Simulation summary

Q: What does rev-vdW-DF2//r2SCAN+rVV10 give for the removal of one surface atom as Ru(g) on RuAl(110) + 12.0 N/nm² (adsorbed on the bare surface) (1.00 nm² cell) (remark: not checked against measurements; a rebuilt layer, which a real surface needn't reach; an upper bound; r2SCAN+rVV10's magnetism here may be an artefact)?
A: The removal energy (at the easiest site found, with any ligands taken from the surface) is 7.70 eV.

Task: estimate the harmonic transition-state theory on optB88-vdW//rev-vdW-DF2 result for the reaction Al(Me-amd)(C2H5)2* → Al(C2H5)2* + Me-amd* on Al-terminated θ-CuAl2(001) (Me-amd: N,N'-dimethylacetamidinate) (remark: the same calculation in rev-vdW-DF2 missed its lab check on barriers; a lower path, on which other bonds change too, may exist; DFT didn't follow the whole path).
Answer: log10 of the forward rate constant in s⁻¹ (200 °C) -1.3, log10 of the forward rate constant in s⁻¹ (300 °C) 1.4, log10 of the forward rate constant in s⁻¹ (400 °C) 3.3, log10 of the backward rate constant in s⁻¹ (300 °C, per site at unit coverages) 3.0 and log10 of the reaction probability per collision from the gas (300 °C) -3.8

Task: estimate the RPBE//rev-vdW-DF2 result for W(C₆H₆)₂* on Si-terminated t-WSi₂(112) (remark: the same calculation in rev-vdW-DF2 missed its lab check).
Answer: adsorption energy (negative if bound) 0.06 eV and formation energy (against W(s), CH4(g) and H2(g)) 16.96 eV

Q: What does transition-state theory on rev-vdW-DF2//r2SCAN+rVV10 give for the reaction O-H* + Hf(NMe2)4 → O-Hf(NMe2)3* + HNMe2 (Hf(NMe2)4 = tetrakis(dimethylamido)hafnium) at a full inhibitor layer of (dimethylamino)trimethylsilane (bound by SiMe3(NMe2) + H* → SiC3H9* + C2H7N; 2.7 per nm²) on a-WO₃ surface (4.1 OH nm⁻²) representing the native oxide of tungsten (1.46 nm² cell, gas at 10 Pa) (remark: not checked against measurements; a surface atom is drawn up, over an unknown barrier; from a constrained structure, not a true saddle; one patch of a glass that a learned potential made; the true top may be higher; with estimated vibrations)?
A: The log10 of the net rate per site in s⁻¹, ignoring competing reactions (150 °C) is -39.1, the log10 of the net rate per site in s⁻¹, ignoring competing reactions (250 °C) is -32.7 and the log10 of the net rate per site in s⁻¹, ignoring competing reactions (350 °C) is -28.2.

Task: estimate the transition-state theory on r2SCAN+rVV10 result for Pd_1 on W(110) (remark: this method missed its lab check on barriers).
Answer: rate per path of hopping in the easiest direction (25 °C) 2400 s⁻¹, rate per path of hopping in the easiest direction (100 °C) 140000 s⁻¹, rate per path of hopping in the easiest direction (250 °C) 1.3e+07 s⁻¹ and rate per path of hopping in the easiest direction (400 °C) 1.7e+08 s⁻¹

Q: What does r2SCAN+rVV10 give for the reaction Ru(dmbd)(CO)3 → Ru(dmbd)(CO)2* + CO* (Ru(dmbd)(CO)3 = tricarbonyl(2,3-dimethylbutadiene)ruthenium) on pristine Mo(110) (1.12 nm² cell)?
A: The Bader charge of the reacting Ru atom at the transition state is 0.57 e and the Bader charge of the reacting C atom at the transition state is 0.20 e.

Task: estimate the DD-PBE0 on r2SCAN geometries result for amorphous In₂O₃ with one added Ru atom (charge 0, mean over cells' lowest sites) (remark: not checked against measurements; a learned potential made the glass; charge or spin leaves the guest in some cells; an electronic state is unsure).
Answer: solution energy (against a free Ru atom) -4.62 eV

Q: What does HSE06 on r2SCAN+rVV10 geometries give for germanium-doped Hf₀.₅Zr₀.₅O₂ in the polar Pca2_1 phase, Ge on 6.25% of cation sites ((111) film at -1% biaxial strain, one quasi-random Hf15Zr15Ge2O64 cell, uniform polarization reversal through the tetragonal structure) (remark: the tetragonal structure is distorted)?
A: The theoretical band gap (at the transition state) is 5.78 eV.

Task: estimate the r²SCAN result for Sc-substituted wurtzite GaN (41.7% cation-site substitution) ((0001) film at +1% biaxial strain, one quasi-random Ga28Sc20N48 cell, uniform polarization reversal through the layered hexagonal structure) (remark: not checked against measurements).
Answer: switching barrier 213.7 meV per formula unit and energy of the reversed state relative to the start, with the dopants left in place -1.4 meV per formula unit

Task: estimate the HSE06 on r2SCAN geometries result for vacancy-mediated migration of silicon in trigonal W₂C in No. 162 (on W's site, paired with a vacancy of W) (remark: not checked against measurements; a hybrid on so coarse a k-mesh is unreliable in a metal; activation energies built on it missed their lab check).
Answer: migration barrier (along [001]) 2.91 eV

Task: estimate the B2GP-PLYP-D3(BJ)//ωB97X-D3(BJ) result for the gas-phase dissociation (SiMe2OMe)2O → CH3Si(O)(CH3)OCH3 + SiMe2(OMe) (parent molecule: 1,3-dimethoxytetramethyldisiloxane) (remark: not checked against measurements).
Answer: bond dissociation energy at 0 K 6.10 eV

Q: What does HSE06 (partly with r2SCAN force constants) + T-matrix and Boltzmann transport give for the aluminum interstitial (Alᵢ) in bixbyite In₂O₃ in No. 206 (charge +3, no free-carrier scattering, 1e20 defects/cm³) (remark: the same calculation in r2SCAN missed its lab check on dopants that give free carriers; the defect's scattering is probably a little low)?
A: The mean phonon-defect scattering rate (0.5 THz) is 0.26 ns⁻¹, the mean phonon-defect scattering rate (1 THz) is 5.6 ns⁻¹, the mean phonon-defect scattering rate (1.5 THz) is 51 ns⁻¹, the mean phonon-defect scattering rate (2 THz) is 110 ns⁻¹, the mean phonon-defect scattering rate (3 THz) is 150 ns⁻¹ and the mean phonon-defect scattering rate (4 THz) is 150 ns⁻¹.

Task: estimate the r2SCAN on r2SCAN+rVV10 geometries result for the reaction Si-O + HF → Si-F + H-O of one molecule with one Si-O bond in amorphous SiO₂ network averaging 1/6 OH group per Si atom (model stoichiometry Si₃₆O₇₅H₆) (at one 1.62 Å bond picked as typical, with the attacked Si bonded to 4 O, and the leaving O to 2 Si at an angle of 131° to the bond) (remark: not checked against measurements; the glass is a bond-switching model).
Answer: energy of the molecule beside the bond before it reacts (relative to the free gas and the empty glass) 0.33 eV

Q: What does B2GP-PLYP-D3(BJ)//ωB97X-D3(BJ) give for the electron-impact fragmentation of IrO₂F gas into the cation IrO₂⁺ and the atomic anion F⁻ (remark: not checked against measurements)?
A: The thermochemical threshold energy at 0 K is 10.98 eV.

Q: What does r2SCAN+rVV10 give for pyridine adsorbed on Si(100)-(2×1), with one Cl on each dimer atom (coverage 0.85 per nm², intact)?
A: The shortest nonbonded distance from adsorbate N to surface Cl is 3.26 Å.

Q: What does a collision-limit estimate on ωB97M-V//PBE0-D3(BJ) give for the gas-phase reaction Fe(CO)4(thf) → Fe(CO)4 + THF (thf: tetrahydrofuran) (remark: not checked against measurements; unsure, as CCSD(T) disagrees; a ground state's spin is unsure)?
A: The log10 of an upper bound on the high-pressure rate constant in s⁻¹ (200 °C) is 12.5.